[r2SCAN+rVV10] ordered WSe₁.₅Te₀.₅ (P3m1, trigonal), antimony at the selenium position (site 2 of 3), 16.7% Sb substitution: computed energy of the lowest unoccupied state relative to the highest occupied state = 0.000 eV